Ti₂Nb₃C₂N₃ (Amm2, no. 38)
functional: DFT (PBE)
average DOS within approximately ±0.2 eV of the Fermi level: 0.599 states/eV per atom
DOS spin polarization near EF: 7.51 %
largest local spin magnetic moment μ_spin: 0.133 μB